When Te substituting for S (site 1 of 5) in Sn3S5Se in P3m1 (1 in 20) is calculated with LAK (remark: doubtful: it includes the strain energy of another functional's geometry), the substitutional energy is 1.06 eV.
When a Fe-on-Al substitution (Fe_Al) (site 2 of 2) in Li9Al4 in P-1 (1/8 substitution) is calculated with DFT (PBE), the substitutional energy is 1.80 eV.
When a Zr-on-Y substitution (Zr_Y) in C15 yttrium dialuminide (1/8 substitution) is calculated with DFT (PBE), the substitutional energy is 0.21 eV.
We ran r2SCAN+D3(BJ)+SOC on a W-on-Nb substitution (W_Nb) in NbMoS4 in P-6m2 (+3% (0001) epitaxial strain, dopant fraction 1/4) and found that its substitutional energy is 0.96 eV.
When a Sb-on-Si substitution (Sb_Si) (next to 4 Si) in ordered Si0.625Ge0.375 in P-43m (1/40 substitution) is calculated with RPBE (remark: doubtful: it includes the strain energy of another functional's geometry), the substitutional energy is 1.00 eV.
We ran SCAN on Sc substituting for Zr in ZrTa2C3 in P-3m1 (1 in 4) (remark: doubtful: it includes the strain energy of another functional's geometry) and found that its substitutional energy is -0.07 eV.
When a Mg-on-Al substitution (Mg_Al) (site 2 of 3) in ordered Ga0.5Al0.5P in P3m1 (1/9 substitution) is calculated with r2SCAN meta-GGA (remark: doubtful), the substitutional energy is 1.32 eV.
We ran r2SCAN meta-GGA on Hg substituting for Ga (site 1 of 4) in InGa2AlAs4 in R3m (1 in 12) and found that its substitutional energy is 1.66 eV.
When a Ta-on-Mo substitution (Ta_Mo) in alpha-sodium molybdate (1/8 substitution) is calculated with DFT (PBEsol), the substitutional energy is 0.62 eV.
When a P-on-N substitution (P_N) in TaMoN in P4/nmm (1/8 substitution) is calculated with r2SCAN meta-GGA, the substitutional energy is 3.60 eV.
We ran DFT-LDA on an Al-on-vanadium substitution (Al_V) in MoVS4 in P-6m2 (1/4 substitution) (remark: doubtful: it includes the strain energy of another functional's geometry) and found that its substitutional energy is 2.46 eV.
We ran PET-MAD-S 1.6 (machine-learned potential) on a Na-on-Hf substitution (Na_Hf) in HfZrCN in R3m (1/7 substitution) and found that its substitutional energy is 3.83 eV.
We ran rev-vdW-DF2 on a S-on-Se substitution (S_Se) in ordered W0.5Mo0.5SeTe in P-6m2 (1/8 substitution) and found that its substitutional energy is -0.40 eV.
We ran PBE+D3(BJ) on an Al-on-Si substitution (Al_Si) in ordered ZnSi0.5Ge0.5As2 in I-4 (1/4 substitution) (remark: doubtful: it includes the strain energy of another functional's geometry) and found that its substitutional energy is -0.05 eV.
We ran DFT (PBE) on a Ga-on-Ge substitution (Ga_Ge) in ordered Si0.875Ge0.125 in Cm (1/4 substitution) and found that its substitutional energy is 0.47 eV.
When Sb substituting for Ge (next to 4 Ge) in SnGe3 in R3m (under +0.5% of biaxial strain in the (0001) plane ({111} on the underlying cubic axes), 1 in 21) is calculated with PET-OMat-S (machine-learned potential), the substitutional energy is 0.39 eV.
We ran MACE-MPA-0 (machine-learned potential) on a Sb-on-Te substitution (Sb_Te) in NbWS3Te in P3m1 (biaxially strained by +0.8% in the ordered crystal's own (0001) plane, 1 out of 4) (remark: doubtful: it includes the strain energy of another functional's geometry) and found that its substitutional energy is 0.54 eV.
When P substituting for O (site 4 of 4) in Mg7ZnO8 in P2/m (1 in 16) is calculated with SevenNet-0 (machine-learned potential), the substitutional energy is 8.41 eV.
We ran SevenNet-l3i5 (machine-learned potential) on a Sb-on-Ge substitution (Sb_Ge) in α-germanium telluride in R3m (1/16 substitution) and found that its substitutional energy is 0.08 eV.
When O substituting for N (site 4 of 4) in TaNb5N6 in Pmm2 (1 in 12) is calculated with SevenNet-0 (machine-learned potential), the substitutional energy is -0.77 eV.
When Zn substituting for Al in theta-Al2Cu in I4/mcm (1 in 16) is calculated with DFT-LDA (remark: doubtful: it includes the strain energy of another functional's geometry), the substitutional energy is 0.41 eV.
We ran LAK on a Zn-on-Pd substitution (Zn_Pd) in PtPdSi in C2/m (1/8 substitution) (remark: doubtful: it includes the strain energy of another functional's geometry) and found that its substitutional energy is 1.12 eV.
We ran PBE+D3 on an Ag-on-Mg substitution (Ag_Mg) (7-fold site) in alpha-magnesium antimonide (1/18 substitution) (remark: doubtful: it includes the strain energy of another functional's geometry) and found that its substitutional energy is 0.95 eV.
When a Bi-on-Se substitution (Bi_Se) in CaY2Te2Se2 in P2/m (1/8 substitution) is calculated with DFT (PBE) (remark: doubtful: it includes the strain energy of another functional's geometry), the substitutional energy is 3.36 eV.